InCdZn₂Ca₂Ba [R3̄m], 2/2 superlattice | HSE06 | DOS within ~0.4 eV of EF: 0.516 states/eV per atom
Ru₂Si [Pnma] | HSE06 | DOS within ~0.4 eV of EF: 0.532 states/eV per atom
Hf₂As [I4/mmm] | r2SCAN | DOS within ~0.4 eV of EF: 0.495 states/eV per atom
Cu₂MoTi₃ [P4/mmm] | PET-OMat-S (machine-learned potential) | volume: 15.0 Å3/atom
Ga₂InAsPSb [Pmn2₁], 2/2 superlattice | r2SCAN | mass per unit volume: 5.230 g cm⁻³ | mean nearest-neighbor separation: 2.479 Å | unit-cell parameter a: 12.56 Å | unit-cell parameter b: 8.287 Å | unit-cell parameter c: 5.880 Å | average distance between As and its 4 nearest neighbours: 2.524 Å
MoNi3Cu2Pd2 [Pm], 2 + 2 superlattice | r2SCAN | mass per unit volume: 10.18 g cm⁻³ | mean nearest-neighbor separation: 2.504 Å | unit-cell parameter a: 7.276 Å | unit-cell parameter b: 3.716 Å | unit-cell parameter c: 7.387 Å | conventional unit cell angle β: 90.20 °
Ru₃AsP [P3m1], 1/1 superlattice | HSE06 | DOS within ~0.4 eV of EF: 0.380 states/eV per atom
Pd₂CaGeSi [P4/nmm] | HISS | DOS within ~0.4 eV of EF: 0.347 states/eV per atom